Calculated properties

With r²SCAN, we obtain for MgNbB4 (0001) (space group P6/mmm) a surface energy γ of 1.83 J/m^2.

Calculations on W2ReC3 (11-21) (space group P-62c) with PBEsol yield a surface energy γ of 3.92 J/m^2.

Calculations on ordered Ta1.5Nb1.5VIr4Ge4 (0 1 4) (space group Pmm2) with r²SCAN (remark: may be polar) yield a surface energy γ of 2.12 J/m^2.

With r2SCAN+rVV10, we obtain for Sc2BiTe (10-11) (space group P-6m2) a surface energy γ of 1.04 J/m^2.